Calculated properties

formula  space group  system  method  remark  bulk modulus [GPa]
AlCr6P  Pm-3, no. 200  -  r2SCAN  -  251
Zn4CuAu  C2/m, no. 12  -  PET-OMAD-S (machine-learned potential)  -  117
Cd3SbBr3  Pm, no. 6  on the lattice of Cd3SbI3  MACE-MPA-0 (machine-learned potential)  -  8
Mg4La3Sr  P4/mmm, no. 123  -  r2SCAN  -  30
Ba2Pb2Sb2O  I4/mmm  -  SevenNet-l3i5 (machine-learned potential)  -  37
Mn2Mg2S3Te  R3m, no. 160  -  PET-OMat-S (machine-learned potential)  -  50
TlHg2LiS4  I-42m, no. 121  -  PBEsol+D3(BJ)  -  50
Cd2Zn2S2SeTe  Aem2, no. 39  -  PET-OMat-S (machine-learned potential)  -  50
ZnAu6V  P4/mmm, no. 123  -  MACE-MPA-0 (machine-learned potential)  -  119
V2NbCo3  P4/mmm  -  PBEsol  -  225
AuV  P4/mmm, no. 123  -  PET-OMat-S (machine-learned potential)  -  148
W2ZrHfC4  P2/m, no. 10  -  PET-OMAD-S (machine-learned potential)  -  283
HgCaAs  C2/m, no. 12  -  r2SCAN  -  50
FeTi7N2  Fm-3m, no. 225  -  MACE-MPA-0 (machine-learned potential)  not the ground state  151
Pd8Ge2Bi  C2/m, no. 12  -  SevenNet-0 (machine-learned potential)  -  100
Co2Rh5Mn  I4/mmm, no. 139  -  PBEsol  -  243